DFT results

## hexagonal V4ZnAlC2 (P-6m2, hexagonal), on the lattice of V4AuAlC2
HISS results
average DOS within approximately ±0.2 eV of the Fermi level: 0.474 states/eV per atom